americium(IV) oxide (I4_1/amd)
functional: r2SCAN meta-GGA
enthalpy of formation: -3.03 eV atom⁻¹
experimental value: AmO2 (Fm-3m): formation enthalpy -3.2205 eV/atom (298 K)

As3Ga4InP2 (Imm2)
functional: GLLB-SC
conduction-band effective mass: 0.07 m₀

AuBa (Pm-3m)
functional: r2SCAN+D3(BJ)
calculated electronic band gap: 0.00 eV

Cu2S3SiTeZn (Amm2), Cm ordered phase, 42% dissimilar pairs
functional: r2SCAN meta-GGA
remark: doubtful: it includes the strain energy of another functional's geometry
enthalpy of formation: -0.52 eV atom⁻¹

AlBa4 (I4/m)
functional: DFT (PBEsol)
calculated electronic band gap: 0.00 eV

AuBiCs2 (Cmcm), (001) biaxial strain, ε∥ = +3%, ε⊥ = 0
functional: HSE06 hybrid DFT
calculated electronic band gap: 1.14 eV

BiLa2O4Te2Y (Amm2), uniaxial strain ∥ [010]: -3%, transverse dimensions constant
functional: HSE06 hybrid DFT
calculated min. direct gap: 2.045 eV

B2BiO7PbSb (R3)
functional: DFT (PBEsol)
calculated min. direct gap: 2.523 eV

GeMn2Rh3 (P-3m1), at p = 9 GPa
functional: HSE06 hybrid DFT
average DOS within approximately ±0.2 eV of the Fermi level: 0.173 states/eV per atom
electron spin polarization in an energy window around EF: 19.86 %
highest spin magnetic moment among all atomic sites: 4.127 μ_B

Ag2F14Hf2Zn (C2/m)
functional: HSE06 hybrid DFT
average Hf-site bond length (7 nearest neighbors): 2.045 Å

Al3MnNi2Y3 (P-62m), up-up-down spin configuration
functional: GAM
calculated electronic band gap: 0.00 eV

zinc aluminate (Cmcm)
functional: DFT (PBEsol)
calculated min. direct gap: 3.668 eV